DFT results

Zn3O(SO4)2 in P21/m by HSE06 → calculated bandgap energy 5.6 eV
CaMnSnO$_4$ in Pnma, orthorhombic by r²SCAN+U → atomic volume 13 A^3/atom
CuHgGaTe3 in Cm by r²SCAN+rVV10 → elongation of the crystal's equilibrium form 1.11, flatness of the Wulff polyhedron 1.02, Wulff area ratio A$_{hkl}$/A$_{total}$ for the dominant form 25 %, surface energy weighted by Wulff facet area fractions 0.415 J/m2, ΔE$_f$ (5 nm particle) -0.158 eV/atom, particle sphericity from the Wulff construction 0.92
Y4IrGa3 in Pmm2 by r2SCAN → net magnetic moment μ 0.0 μ_B/atom